Within HSE06 on r2SCAN+rVV10 geometries, zinc blende GaN with Be on 6.25% of the cation sites and compensating vacancies on 2.08% of the N sites (stress-free, one quasi-random Ga45Be3N47 cell) (remark: this method missed its lab check) is found to have a calculated band gap E_g (counting any defect levels) of 2.29 eV. Within LDA, Y/P co-substituted Hf0.5Zr0.5O2 (monoclinic, P21/c) with cation fractions of 9.38% and 9.38%, respectively (fully relaxed, single Hf13Zr13Y3P3O64 SQS) (remark: not checked against measurements; a more distorted form of the stress-free monoclinic phase is lower) is found to have a calculated band gap E_g (counting any defect levels) of 3.64 eV. Within HSE06 on r2SCAN+rVV10 geometries, (La, Ta)-codoped t-ZrO2 (P42/nmc) with dopants on 12.5% and 12.5% of cation sites, respectively (fully relaxed, single Zr24La4Ta4O64 SQS) (remark: not checked against measurements) is found to have a calculated band gap E_g (counting any defect levels) of 5.35 eV. (Ga, Cl) co-doped rutile TiO2 with 2 Ga replacing Ti and 2 Cl replacing O in 8 formula units (lowest-energy configuration in the search, zero-stress geometry, symmetry Cm) was studied in HSE06 on r2SCAN+rVV10 geometries (remark: not checked against measurements), where its calculated band gap E_g equals 3.88 eV.